Simulation summary

With HISS, we obtain for MgMnIn4S8 (R3m) (remark: not the ground state) a density of electronic states g(E) within roughly 0.4 eV on either side of the Fermi level of 0.000 states/eV per atom and a largest atomic spin magnetic moment of 4.601 μB.
With DFT (PBEsol), we obtain for SrCaMoAgO6 (Cm) a density of electronic states g(E) within roughly 0.4 eV on either side of the Fermi level of 0.232 states/eV per atom.
With BLYP, we obtain for Mg3Pt4Cd (Fmmm) a density of electronic states g(E) within roughly 0.4 eV on either side of the Fermi level of 0.232 states/eV per atom.
Calculations on Cu2GaAl3 (P-4m2) with r2SCAN+rVV10+SOC yield a density of electronic states g(E) within roughly 0.4 eV on either side of the Fermi level of 0.266 states/eV per atom.
Calculations on a Cl substitutional on S (site 2 of 2) in Hf2TaS4Se2 (P-3m1) (1 in every 16 substituted) with DFT-LDA yield a density of electronic states g(E) within roughly 0.4 eV on either side of the Fermi level of 0.326 states/eV per atom.
With HSE06 hybrid DFT, we obtain for a neutral Ti-site vacancy in TiCuAl (P-6m2) (36-atom simulation cell) a density of electronic states g(E) within roughly 0.4 eV on either side of the Fermi level of 0.539 states/eV per atom.
With HSE06 hybrid DFT, we obtain for a neutral Ru-on-Ni antisite in RuNiGaAl (Pmmm) (32-atom cell) a density of electronic states g(E) within roughly 0.4 eV on either side of the Fermi level of 0.162 states/eV per atom.
Calculations on Zr4SeS (C2/m) with HISS (remark: doubtful: the average over energy may be far from the value at the Fermi level itself, and can even change the other way) yield a density of electronic states g(E) within roughly 0.4 eV on either side of the Fermi level of 0.370 states/eV per atom.
Calculations on a neutral Fe-site vacancy (site 2 of 4) in Fe7Ni (R-3m) (32-atom simulation cell) with WC yield a density of electronic states g(E) within roughly 0.4 eV on either side of the Fermi level of 0.876 states/eV per atom, an electron spin polarization in an energy window around EF of -37.89 %, a net spin magnetic moment per cell of 73.67 μB and a largest atomic spin magnetic moment of 2.849 μB.
With HSE06 hybrid DFT, we obtain for YTaCo4B4 (P4/mmm) a density of electronic states g(E) within roughly 0.4 eV on either side of the Fermi level of 0.328 states/eV per atom.
With DFT (PBEsol), we obtain for a neutral Ti-site vacancy (next to 3 Hf, 1 Ti and 12 Zn) in HfTi3Zn8 (P3m1) (36-atom simulation cell) a density of electronic states g(E) within roughly 0.4 eV on either side of the Fermi level of 0.724 states/eV per atom, an electron spin polarization in an energy window around EF of -9.66 %, a net spin magnetic moment per cell of 10.02 μB and a largest atomic spin magnetic moment of 1.005 μB.
With DFT (PBEsol), we obtain for an In substitutional on Au (next to 8 Au and 4 Cu) in Au4Cu (I4/mmm) (1 in every 20 substituted) (remark: doubtful: the k-mesh, or the interpolation on it, may be too coarse) a density of electronic states g(E) within roughly 0.4 eV on either side of the Fermi level of 0.284 states/eV per atom.
With r2SCAN meta-GGA, we obtain for C substituting for O in Ti6NO (R-3) (1 in 4) a density of electronic states g(E) within roughly 0.4 eV on either side of the Fermi level of 0.682 states/eV per atom.
Calculations on ZrTi5Ge3 (Amm2) with DFT (PBEsol) yield a density of electronic states g(E) within roughly 0.4 eV on either side of the Fermi level of 0.753 states/eV per atom and an alloy formation enthalpy from the P-62m parent compounds Zr2Ge and Ti2Ge of 64.11 meV per atom.
Calculations on MgZr12Al3 (P4/mmm) with HSE06 hybrid DFT yield a density of electronic states g(E) within roughly 0.4 eV on either side of the Fermi level of 0.691 states/eV per atom.
With r2SCAN meta-GGA, we obtain for LaY2IrO7 (Cmcm) a density of electronic states g(E) within roughly 0.4 eV on either side of the Fermi level of 0.209 states/eV per atom, an electron spin polarization in an energy window around EF of -65.15 % and a largest atomic spin magnetic moment of 0.992 μB.
Calculations on a neutral Sb-on-P antisite (site 4 of 6) in Ga3Al4P6Sb (R3m) (42-atom simulation cell) with DFT (PBEsol) yield a density of electronic states g(E) within roughly 0.4 eV on either side of the Fermi level of 0.070 states/eV per atom.
With rev-vdW-DF2, we obtain for Ge substituting for Ga (site 4 of 4) in Ga4AlAsSb4 (R3m) (25% Ge) a density of electronic states g(E) within roughly 0.4 eV on either side of the Fermi level of 0.221 states/eV per atom.
Calculations on a B substitutional on C in HfRu3C (Pm-3m) (1 in every 8 substituted) with HSE03 yield a density of electronic states g(E) within roughly 0.4 eV on either side of the Fermi level of 0.233 states/eV per atom.
Calculations on a Ba substitutional on Ti in Ti3Sn (Pm-3m) (1 in every 24 substituted) with r2SCAN+SOC yield a density of electronic states g(E) within roughly 0.4 eV on either side of the Fermi level of 1.252 states/eV per atom.
Calculations on ZrTi2MoN2 (P2/m) with DFT-LDA yield a density of electronic states g(E) within roughly 0.4 eV on either side of the Fermi level of 0.521 states/eV per atom.
With HSE12s, we obtain for a neutral Se-site vacancy (site 5 of 6) in TaMo3Se6Te2 (P1) (24-atom simulation cell) a density of electronic states g(E) within roughly 0.4 eV on either side of the Fermi level of 0.088 states/eV per atom.
With vdW-DF2, we obtain for a neutral H interstitial in Y2ZnAl (P4/mmm) (32-atom cell) a density of electronic states g(E) within roughly 0.4 eV on either side of the Fermi level of 0.622 states/eV per atom.
With r2SCAN meta-GGA, we obtain for a neutral Nb-site vacancy (14-fold site) in TaNb2W2Mo (Amm2) (24-atom simulation cell) a density of electronic states g(E) within roughly 0.4 eV on either side of the Fermi level of 0.744 states/eV per atom.